With r²SCAN, we obtain for K2OsO4 (potassium osmate) (C2/m) an average atomic basin volume of potassium from Bader analysis of 19.6 Å^3, an average atomic basin volume of osmium from Bader analysis of 14.8 Å^3 and an average atomic basin volume of oxygen from Bader analysis of 18.1 Å^3. Calculations on La4PS3 (I4/mmm) with r²SCAN+rVV10 yield a spectral reflectance R(λ) at 450 nm of 21 %, a spectral reflectance R(λ) at 550 nm of 12 %, a spectral reflectance R(λ) at 633 nm of 14 % and a spectral reflectance R(λ) at 650 nm of 20 %.